Calculations on orthorhombic Ba2TiPbO6 [Amm2, #38] with MACE-MPA-0 (machine-learned potential) yield a bulk modulus K of 84 GPa.

With revPBE, we obtain for ZnSnPAs [I212121] (remark: doubtful: it includes the strain energy of another functional's geometry) a formation energy from the elements of -0.18 eV/atom.

With rev-vdW-DF2, we obtain for orthorhombic WHfSe4 [Pmn2_1, #31] an electronic density of states near the Fermi level (within about 0.4 eV) of 0.523 states/eV per atom.

As measured, LiMnPO4 (olivine, Pnma) has an ordered moment of 5.2 μB (for Mn, neutron diffraction). Calculations on tetragonal LMP [I-4, #82] with PBE+U yield a largest atomic spin magnetic moment of 4.056 μ_B.

Calculations on Ag3CuNi2Sn2 [P-4m2] (+1.6% uniaxial strain along [100]) with GGA-PBE yield an electronic density of states near the Fermi level (within about 0.2 eV) of 0.453 states/eV per atom, a total energy per atom referenced to zero strain of 0.723 meV per atom and a tension-positive uniaxial stress of 0.742 GPa.

Calculations on cubic Rb3CsCl3I [Pm-3m, #221] ([110] axis strained by +2%, remaining dimensions unchanged) with DFT-LDA yield an electron effective mass m* of 0.37 m₀.

Calculations on orthorhombic In3Al2As2Sb3 [Imm2, #44] (shear strain of +3% between the [010] and [100] directions) with GGA-PBE yield a calculated VBM–CBM gap of 0.00 eV.

Calculations on HfZr2TiN4 [P2/m] (+3.6% biaxial strain in the (001) plane) with r²SCAN yield a longest N bond length in the first coordination shell of 2.310 Å and a perpendicular strain ε⊥ along the (001) normal of -2.779 %.

With MACE-MPA-0 (machine-learned potential), we obtain for cubic CaMg4Y [F-43m, #216] a formation energy from the elements of -0.08 eV/atom.

Calculations on monoclinic Cd5S3Se2 [Cm, #8] ((001) biaxial strain, ε = +3%) with Stillinger-Weber (force field) yield an average volume per atom of 27.0 Å^3/atom.

With DFT-LDA, we obtain for cubic Cd2MnSiO6 [Fm-3m, #225] (remark: not the ground state) a net magnetic moment μ of 0.30 μ_B/atom.

Calculations on tetragonal Ga3Te2S [I4/mmm, #139] (at 3 GPa) with r²SCAN yield an electronic density of states near the Fermi level (within about 0.2 eV) of 0.396 states/eV per atom.